Relaxed structures from a DFT study of As on Ge's site at the Lomer edge dislocation in Ge (Fd-3m)

They can include metastable forms and reference structures, such as a clean host or a free molecule. Learned potentials proposed many of the starting structures, and made any amorphous part.

The defect in the dipole's cell (AsGe559, charge +1), relaxed in r2SCAN:
560
Lattice="19.962 -20.1924 -2.0262 19.9653 20.1924 1.9898 0 0 16.0607" pbc="T T T"
Ge 20.049 -18.035 -0.018
Ge 22.153 -16.59 -0.022
Ge 18.175 -16.544 -0.016
Ge 20.485 -12.272 -0.018
Ge 24.496 -12.273 -0.024
Ge 16.583 -12.213 -0.014
Ge 12.654 -12.091 -0.012
Ge 26.564 -10.851 -0.025
Ge 10.642 -10.767 -0.01
Ge 14.658 -10.768 -0.013
Ge 18.555 -10.795 -0.016
Ge 22.494 -10.822 -0.021
Ge 8.646 -6.775 -0.008
Ge 12.638 -6.775 -0.012
Ge 16.511 -6.611 -0.014
Ge 20.384 -6.494 -0.019
Ge 24.412 -6.459 -0.021
Ge 28.538 -6.315 -0.037
Ge 32.675 -6.314 -0.04
Ge 10.642 -5.475 -0.009
Ge 6.783 -5.266 -0.008
Ge 14.502 -5.266 -0.01
Ge 18.347 -5.058 -0.015
Ge 22.324 -5.035 -0.018
Ge 26.38 -4.962 -0.017
Ge 34.832 -4.961 -0.027
Ge 30.605 -4.796 -0.023
Ge 9.397 -1.311 -0.009
Ge 11.888 -1.313 -0.008
Ge 5.638 -0.822 -0.004
Ge 15.646 -0.822 -0.013
Ge 1.611 -0.747 -0.002
Ge 19.675 -0.748 -0.016
Ge 23.713 -0.696 -0.017
Ge 37.503 -0.693 -0.034
Ge 27.808 -0.544 -0.01
Ge 33.408 -0.543 -0.019
Ge 19.685 -19.444 1.989
Ge 22.333 -15.157 1.986
Ge 18.356 -15.13 1.992
Ge 20.393 -13.697 1.989
Ge 24.422 -13.738 1.984
Ge 16.515 -13.584 1.994
Ge 10.642 -9.43 1.997
Ge 14.657 -9.428 1.994
Ge 18.554 -9.4 1.992
Ge 22.492 -9.371 1.987
Ge 26.565 -9.343 1.98
Ge 30.606 -9.333 1.978
Ge 8.63 -8.105 1.999
Ge 12.654 -8.105 1.996
Ge 16.582 -7.981 1.994
Ge 20.482 -7.92 1.99
Ge 24.493 -7.922 1.987
Ge 28.58 -7.824 1.981
Ge 10.641 -4.175 1.998
Ge 6.87 -3.905 2
Ge 14.414 -3.905 1.997
Ge 18.163 -3.641 1.991
Ge 22.144 -3.601 1.989
Ge 26.257 -3.495 1.987
Ge 34.958 -3.496 1.978
Ge 30.608 -3.221 1.97
Ge 8.871 -2.599 1.998
Ge 12.413 -2.601 2
Ge 5.193 -2.219 2.002
Ge 16.09 -2.219 1.995
Ge 20.039 -2.154 1.993
Ge 24.059 -2.112 1.99
Ge 37.154 -2.11 1.973
Ge 28.225 -1.97 1.985
Ge 32.988 -1.969 1.976
Ge 8.274 1.971 2.001
Ge 13.012 1.971 1.996
Ge 4.107 2.113 2.005
Ge 17.18 2.113 1.992
Ge 21.202 2.155 1.99
Ge 25.145 2.226 1.99
Ge 36.07 2.228 1.978
Ge 28.834 2.597 1.98
Ge 32.381 2.596 1.978
Ge 10.642 3.24 1.998
Ge 6.303 3.497 2.001
Ge 14.982 3.496 1.996
Ge 19.097 3.601 1.993
Ge 23.074 3.648 1.991
Ge 26.832 3.903 1.983
Ge 34.383 3.904 1.978
Ge 30.608 4.171 1.978
Ge 8.617 7.826 1.999
Ge 12.67 7.826 1.997
Ge 16.754 7.92 1.995
Ge 20.765 7.921 1.99
Ge 24.666 7.979 1.985
Ge 28.595 8.1 1.982
Ge 10.643 9.333 1.999
Ge 14.684 9.342 1.997
Ge 18.754 9.37 1.992
Ge 22.694 9.399 1.986
Ge 26.591 9.424 1.983
Ge 24.739 13.582 1.984
Ge 16.839 13.732 1.995
Ge 20.865 13.698 1.989
Ge 22.902 15.134 1.987
Ge 18.925 15.158 1.991
Ge 20.048 -18.036 3.996
Ge 18.17 -16.55 3.997
Ge 22.152 -16.591 3.993
Ge 20.487 -12.27 3.997
Ge 24.498 -12.27 3.99
Ge 16.583 -12.213 4.001
Ge 12.654 -12.09 4.003
Ge 10.642 -10.765 4.005
Ge 14.658 -10.767 4.002
Ge 18.555 -10.794 3.999
Ge 22.495 -10.821 3.994
Ge 26.567 -10.846 3.989
Ge 8.645 -6.775 4.007
Ge 12.637 -6.775 4.003
Ge 16.512 -6.611 4.001
Ge 20.387 -6.493 3.996
Ge 24.42 -6.453 3.992
Ge 28.554 -6.305 3.987
Ge 32.66 -6.305 3.985
Ge 10.641 -5.476 4.006
Ge 6.782 -5.266 4.007
Ge 14.502 -5.267 4.005
Ge 18.348 -5.059 3.999
Ge 22.327 -5.035 3.996
Ge 26.393 -4.958 3.993
Ge 34.82 -4.958 3.984
Ge 30.606 -4.775 3.979
Ge 9.396 -1.312 4.006
Ge 11.887 -1.312 4.007
Ge 5.636 -0.822 4.01
Ge 15.646 -0.821 4.002
Ge 1.607 -0.746 4.012
Ge 19.677 -0.746 3.999
Ge 23.719 -0.693 3.997
Ge 37.495 -0.692 3.98
Ge 27.824 -0.553 3.993
Ge 33.391 -0.553 3.985
Ge 7.864 0.555 4.009
Ge 13.419 0.556 4.003
Ge 3.761 0.695 4.012
Ge 17.522 0.695 4
Ge 21.563 0.747 3.997
Ge 25.595 0.823 3.992
Ge 35.62 0.824 3.98
Ge 29.362 1.31 3.988
Ge 31.854 1.31 3.986
Ge 10.643 4.776 4.006
Ge 6.434 4.959 4.009
Ge 14.853 4.958 4.003
Ge 18.918 5.036 4
Ge 22.895 5.061 3.998
Ge 26.746 5.264 3.99
Ge 34.469 5.265 3.985
Ge 30.608 5.472 3.987
Ge 8.591 6.309 4.008
Ge 12.694 6.308 4.005
Ge 16.825 6.453 4.003
Ge 20.857 6.496 3.999
Ge 24.735 6.609 3.993
Ge 28.611 6.771 3.99
Ge 32.605 6.772 3.986
Ge 14.686 10.85 4.001
Ge 18.758 10.821 4
Ge 22.696 10.793 3.994
Ge 26.592 10.764 3.991
Ge 24.668 12.212 3.991
Ge 16.756 12.27 4.003
Ge 20.767 12.272 3.996
Ge 12.669 12.368 4.005
Ge 19.106 16.592 3.999
Ge 23.086 16.551 3.995
Ge 21.209 18.038 3.995
Ge 19.685 -19.444 6.003
Ge 22.333 -15.156 6
Ge 18.355 -15.131 6.003
Ge 20.392 -13.698 6.001
Ge 24.423 -13.737 5.998
Ge 16.515 -13.584 6.008
Ge 10.641 -9.43 6.013
Ge 14.657 -9.427 6.009
Ge 18.554 -9.4 6.007
Ge 22.495 -9.369 6.001
Ge 26.567 -9.341 5.997
Ge 30.606 -9.333 5.994
Ge 8.629 -8.105 6.015
Ge 12.653 -8.105 6.012
Ge 16.582 -7.982 6.009
Ge 20.483 -7.921 6.004
Ge 24.496 -7.92 5.999
Ge 28.58 -7.825 5.996
Ge 10.642 -4.175 6.013
Ge 6.87 -3.905 6.014
Ge 14.415 -3.906 6.011
Ge 18.164 -3.641 6.005
Ge 22.146 -3.599 6.002
Ge 26.261 -3.494 5.999
Ge 34.953 -3.494 5.99
Ge 30.608 -3.234 5.994
Ge 8.87 -2.599 6.013
Ge 12.414 -2.601 6.013
Ge 5.192 -2.219 6.017
Ge 16.091 -2.219 6.009
Ge 20.04 -2.155 6.006
Ge 24.063 -2.112 6.003
Ge 37.15 -2.111 5.986
Ge 28.232 -1.97 5.998
Ge 32.981 -1.97 5.991
Ge 8.273 1.971 6.016
Ge 13.011 1.971 6.011
Ge 4.106 2.113 6.019
Ge 17.18 2.113 6.007
Ge 21.202 2.156 6.004
Ge 25.153 2.219 6.001
Ge 36.062 2.22 5.988
Ge 28.834 2.598 5.996
Ge 32.381 2.597 5.994
Ge 10.641 3.24 6.013
Ge 6.302 3.497 6.016
Ge 14.981 3.496 6.011
Ge 19.096 3.601 6.008
Ge 23.08 3.641 6.004
Ge 26.832 3.903 5.998
Ge 34.382 3.903 5.993
Ge 30.608 4.171 5.995
Ge 8.618 7.829 6.014
Ge 12.67 7.829 6.011
Ge 16.753 7.921 6.009
Ge 20.764 7.923 6.004
Ge 24.667 7.98 6
Ge 28.596 8.102 5.997
Ge 10.643 9.337 6.013
Ge 14.682 9.346 6.01
Ge 18.754 9.371 6.007
Ge 22.695 9.4 6.001
Ge 26.592 9.425 5.999
Ge 24.737 13.582 5.999
Ge 16.832 13.739 6.009
Ge 20.863 13.7 6.004
Ge 22.9 15.134 6.001
Ge 18.922 15.158 6.005
Ge 20.049 -18.035 8.009
Ge 22.153 -16.59 8.007
Ge 18.175 -16.545 8.01
Ge 20.486 -12.272 8.01
Ge 24.497 -12.27 8.006
Ge 16.583 -12.213 8.015
Ge 12.654 -12.091 8.018
Ge 10.642 -10.766 8.021
Ge 14.658 -10.767 8.017
Ge 18.555 -10.794 8.014
Ge 22.494 -10.822 8.007
Ge 26.566 -10.846 8.004
Ge 8.645 -6.775 8.022
Ge 12.637 -6.774 8.019
Ge 16.512 -6.611 8.016
Ge 20.387 -6.493 8.01
Ge 24.42 -6.452 8.006
Ge 28.554 -6.305 8.004
Ge 32.66 -6.305 8.001
Ge 10.641 -5.476 8.021
Ge 6.782 -5.266 8.022
Ge 14.502 -5.267 8.019
Ge 18.349 -5.058 8.013
Ge 22.327 -5.035 8.009
Ge 26.393 -4.958 8.005
Ge 34.82 -4.958 7.996
Ge 30.606 -4.774 8.01
Ge 9.397 -1.311 8.02
Ge 11.888 -1.312 8.02
Ge 5.637 -0.822 8.025
Ge 15.646 -0.821 8.015
Ge 1.607 -0.746 8.026
Ge 19.678 -0.746 8.013
Ge 23.72 -0.693 8.009
Ge 37.495 -0.692 7.992
Ge 27.825 -0.553 8.004
Ge 33.391 -0.553 7.997
Ge 7.864 0.555 8.023
Ge 13.419 0.555 8.018
Ge 3.762 0.695 8.026
Ge 17.522 0.695 8.015
Ge 21.564 0.747 8.012
Ge 25.595 0.823 8.01
Ge 35.62 0.824 7.997
Ge 29.362 1.31 8.004
Ge 31.854 1.31 8.002
Ge 10.643 4.777 8.02
Ge 6.434 4.96 8.023
Ge 14.852 4.959 8.018
Ge 18.917 5.036 8.014
Ge 22.894 5.061 8.009
Ge 26.746 5.265 8.005
Ge 34.469 5.264 8
Ge 30.608 5.472 8.003
Ge 8.592 6.31 8.021
Ge 12.693 6.31 8.019
Ge 16.824 6.454 8.016
Ge 20.857 6.496 8.011
Ge 24.734 6.609 8.007
Ge 28.611 6.771 8.004
Ge 32.605 6.772 8
Ge 18.756 10.823 8.014
Ge 22.695 10.794 8.008
Ge 26.591 10.765 8.006
Ge 14.684 10.85 8.018
Ge 24.667 12.212 8.007
Ge 16.754 12.272 8.016
Ge 20.766 12.272 8.011
Ge 12.669 12.367 8.019
Ge 19.104 16.593 8.012
Ge 23.085 16.551 8.009
Ge 21.208 18.038 8.009
Ge 19.688 -19.442 10.017
Ge 22.333 -15.157 10.015
Ge 18.357 -15.13 10.019
Ge 20.393 -13.697 10.017
Ge 24.422 -13.738 10.013
Ge 16.516 -13.583 10.023
Ge 10.641 -9.43 10.028
Ge 14.657 -9.428 10.024
Ge 18.554 -9.401 10.021
Ge 22.492 -9.371 10.014
Ge 26.565 -9.343 10.013
Ge 30.606 -9.333 10.011
Ge 8.629 -8.105 10.03
Ge 12.654 -8.105 10.027
Ge 16.582 -7.981 10.024
Ge 20.482 -7.921 10.018
Ge 24.492 -7.923 10.011
Ge 28.58 -7.825 10.01
Ge 10.641 -4.175 10.028
Ge 6.87 -3.904 10.03
Ge 14.414 -3.906 10.026
Ge 18.162 -3.641 10.02
Ge 22.144 -3.601 10.016
Ge 26.257 -3.495 10.011
Ge 34.958 -3.496 10.002
Ge 30.608 -3.221 10.019
Ge 8.871 -2.599 10.027
Ge 12.413 -2.601 10.028
Ge 5.192 -2.219 10.032
Ge 16.09 -2.219 10.023
Ge 20.039 -2.155 10.02
Ge 24.059 -2.112 10.016
Ge 37.153 -2.11 9.999
Ge 28.225 -1.969 10.013
Ge 32.988 -1.97 10.005
Ge 8.273 1.971 10.03
Ge 13.011 1.971 10.025
Ge 4.106 2.113 10.033
Ge 17.179 2.113 10.022
Ge 21.201 2.155 10.019
Ge 25.143 2.226 10.012
Ge 36.07 2.227 9.999
Ge 28.834 2.597 10.012
Ge 32.381 2.596 10.01
Ge 10.641 3.241 10.027
Ge 6.303 3.497 10.03
Ge 14.981 3.497 10.025
Ge 19.096 3.602 10.022
Ge 23.073 3.648 10.016
Ge 26.831 3.903 10.012
Ge 34.382 3.903 10.008
Ge 30.608 4.171 10.011
Ge 8.618 7.829 10.029
Ge 12.669 7.829 10.027
Ge 16.752 7.921 10.024
Ge 20.765 7.921 10.018
Ge 24.666 7.98 10.015
Ge 28.595 8.101 10.012
Ge 10.643 9.337 10.028
Ge 14.681 9.346 10.026
Ge 18.754 9.37 10.02
Ge 22.694 9.4 10.016
Ge 26.591 9.424 10.014
Ge 24.737 13.583 10.014
Ge 16.832 13.739 10.023
Ge 20.862 13.7 10.019
Ge 22.9 15.134 10.016
Ge 18.922 15.158 10.019
Ge 20.049 -18.036 12.026
Ge 22.153 -16.59 12.023
Ge 18.175 -16.544 12.027
Ge 20.486 -12.271 12.026
Ge 24.496 -12.272 12.021
Ge 16.584 -12.213 12.031
Ge 12.655 -12.09 12.033
Ge 26.565 -10.85 12.018
Ge 10.642 -10.766 12.036
Ge 14.659 -10.767 12.032
Ge 18.556 -10.794 12.029
Ge 22.495 -10.821 12.023
Ge 8.645 -6.775 12.038
Ge 12.637 -6.775 12.034
Ge 16.51 -6.612 12.032
Ge 20.383 -6.495 12.026
Ge 24.412 -6.46 12.019
Ge 28.538 -6.315 12.028
Ge 32.675 -6.314 12.026
Ge 10.64 -5.476 12.035
Ge 6.782 -5.265 12.037
Ge 14.501 -5.267 12.034
Ge 18.347 -5.058 12.028
Ge 22.324 -5.036 12.023
Ge 26.38 -4.963 12.014
Ge 34.832 -4.961 12.006
Ge 30.605 -4.796 12.012
Ge 9.396 -1.311 12.034
Ge 11.887 -1.312 12.035
Ge 5.636 -0.822 12.039
Ge 15.645 -0.822 12.03
Ge 1.609 -0.747 12.041
Ge 19.673 -0.748 12.028
Ge 23.71 -0.697 12.023
Ge 37.502 -0.693 12.005
Ge 27.804 -0.544 12.009
Ge 33.407 -0.544 12.001
Ge 7.863 0.556 12.038
Ge 13.419 0.556 12.032
Ge 3.762 0.696 12.041
Ge 17.521 0.696 12.029
Ge 21.559 0.748 12.026
Ge 25.575 0.834 12.021
Ge 35.636 0.835 12.008
Ge 29.359 1.307 12.021
Ge 31.854 1.307 12.019
Ge 10.643 4.776 12.035
Ge 6.434 4.958 12.038
Ge 14.852 4.958 12.033
Ge 18.917 5.035 12.029
Ge 22.893 5.061 12.025
Ge 26.744 5.264 12.02
Ge 34.471 5.264 12.015
Ge 30.608 5.473 12.018
Ge 8.591 6.309 12.036
Ge 12.693 6.309 12.034
Ge 16.825 6.453 12.031
Ge 20.856 6.496 12.027
Ge 24.733 6.61 12.022
Ge 28.61 6.771 12.02
Ge 32.605 6.771 12.016
Ge 14.686 10.849 12.035
Ge 18.758 10.82 12.028
Ge 22.696 10.794 12.023
Ge 26.591 10.764 12.021
Ge 24.667 12.212 12.021
Ge 16.756 12.27 12.028
Ge 20.766 12.272 12.025
Ge 12.668 12.368 12.034
Ge 19.106 16.592 12.026
Ge 23.086 16.552 12.024
Ge 21.209 18.038 12.023
Ge 19.689 -19.442 14.035
Ge 22.333 -15.157 14.032
Ge 18.356 -15.13 14.036
Ge 20.393 -13.697 14.033
Ge 24.422 -13.738 14.029
Ge 16.516 -13.583 14.039
Ge 10.642 -9.43 14.043
Ge 14.657 -9.428 14.04
Ge 18.554 -9.401 14.037
Ge 22.492 -9.371 14.031
Ge 26.56 -9.35 14.027
Ge 30.606 -9.341 14.025
Ge 8.63 -8.105 14.045
Ge 12.654 -8.105 14.042
Ge 16.582 -7.982 14.04
Ge 20.482 -7.921 14.035
Ge 24.492 -7.922 14.03
Ge 28.574 -7.84 14.026
Ge 10.642 -4.176 14.043
Ge 6.873 -3.906 14.045
Ge 14.411 -3.908 14.042
Ge 18.155 -3.645 14.036
Ge 22.127 -3.607 14.032
Ge 26.204 -3.523 14.029
Ge 35.009 -3.518 14.02
As 30.603 -3.225 14.025
Ge 8.873 -2.598 14.043
Ge 12.412 -2.599 14.044
Ge 5.196 -2.217 14.047
Ge 16.087 -2.217 14.039
Ge 20.032 -2.153 14.036
Ge 24.039 -2.109 14.034
Ge 37.177 -2.105 14.016
Ge 28.116 -1.952 14.03
Ge 33.093 -1.951 14.021
Ge 8.273 1.971 14.046
Ge 13.012 1.97 14.041
Ge 4.106 2.112 14.049
Ge 17.179 2.112 14.037
Ge 21.2 2.154 14.035
Ge 25.143 2.224 14.032
Ge 36.07 2.226 14.019
Ge 28.833 2.599 14.026
Ge 32.382 2.597 14.024
Ge 10.641 3.241 14.043
Ge 6.302 3.497 14.046
Ge 14.982 3.496 14.041
Ge 19.095 3.602 14.038
Ge 23.073 3.647 14.034
Ge 26.829 3.904 14.028
Ge 34.384 3.904 14.023
Ge 30.608 4.171 14.025
Ge 8.617 7.826 14.044
Ge 12.67 7.826 14.042
Ge 16.754 7.919 14.039
Ge 20.764 7.922 14.035
Ge 24.666 7.979 14.03
Ge 28.594 8.102 14.027
Ge 10.643 9.333 14.042
Ge 14.683 9.342 14.039
Ge 18.754 9.37 14.037
Ge 22.694 9.4 14.031
Ge 26.591 9.425 14.029
Ge 24.738 13.582 14.029
Ge 16.839 13.732 14.036
Ge 20.865 13.699 14.034
Ge 22.901 15.134 14.03
Ge 18.925 15.158 14.033
Ge 13.42 0.556 16.049
Ge 17.522 0.696 16.046
Ge 21.561 0.748 16.043
Ge 25.578 0.833 16.042
Ge 35.637 0.835 16.03
Ge 29.36 1.308 16.032
Ge 31.856 1.308 16.03
Ge 14.852 4.958 16.049
Ge 18.917 5.035 16.045
Ge 22.893 5.061 16.042
Ge 26.744 5.264 16.036
Ge 34.47 5.265 16.031
Ge 30.608 5.473 16.032
Ge 12.694 6.308 16.05
Ge 16.825 6.453 16.047
Ge 20.856 6.496 16.043
Ge 24.733 6.609 16.038
Ge 28.61 6.771 16.034
Ge 32.605 6.772 16.03
Ge 14.691 10.842 16.048
Ge 18.758 10.821 16.045
Ge 22.696 10.793 16.039
Ge 26.591 10.764 16.037
Ge 24.668 12.212 16.037
Ge 16.757 12.27 16.046
Ge 20.767 12.272 16.041
Ge 12.674 12.353 16.05
Ge 23.093 16.549 16.04
Ge 19.122 16.587 16.043
Ge 21.217 18.04 16.039
Ge 7.865 0.556 16.054
Ge 3.763 0.696 16.058
Ge 10.643 4.776 16.051
Ge 6.434 4.958 16.054
Ge 8.591 6.308 16.052
